Q: What does r2SCAN+U+rVV10 give for V$_{3}$MoO$_{6}$ (11$\bar{2}$0) in R3?
A: The γ$_{surf}$ is 1.91 J/m2.

Q: What does r2SCAN give for Ca$_{2}$LaTaO$_{6}$ (010) in Pc?
A: The γ$_{surf}$ is 1.10 J/m2.

Task: estimate the r2SCAN result for Ba$_{3}$Co$_{10}$O$_{17}$ (10$\bar{1}$4) in R$\bar{3}$m.
Answer: γ$_{surf}$ 1.12 J/m2

Task: estimate the r2SCAN result for PbMg$_{4}$Ti$_{5}$O$_{16}$ (201) in Cm (remark: may be polar).
Answer: γ$_{surf}$ 1.13 J/m2

Q: What does r2SCAN give for MnFe$_{2}$Co$_{3}$ (110) in P4/mmm?
A: The γ$_{surf}$ is 2.71 J/m2.

Q: What does PBEsol give for the (20-25) surface of Y2Co3Si in R-3m (no spin)?
A: The γ$_{surf}$ is 1.66 J/m2.

Q: What does r2SCAN+rVV10 give for a (110) slab of LaNb(PO$_{4}$)$_{2}$(SO$_{4}$) in Cc (remark: perhaps lowered by a distortion)?
A: The γ$_{surf}$ is 0.79 J/m2.

Task: estimate the r2SCAN result for Sc$_{2}$Pd$_{5}$Ge$_{3}$ (151) in Cmc2$_{1}$.
Answer: γ$_{surf}$ 1.32 J/m2

Task: estimate the r2SCAN result for the (100) surface of Ni2Si in Pnma (no spin).
Answer: γ$_{surf}$ 1.96 J/m2

Q: What does r2SCAN give for the (100) surface of Ti5Zn2Al in I4/mmm?
A: The γ$_{surf}$ is 1.84 J/m2.

Q: What does r2SCAN give for ErCuPb (20$\bar{2}$3) in P6$_{3}$mc?
A: The γ$_{surf}$ is 1.27 J/m2.

Task: estimate the r2SCAN result for Cu$_{2}$InBS$_{4}$ (112) in I$\bar{4}$ (remark: may be polar).
Answer: γ$_{surf}$ 0.59 J/m2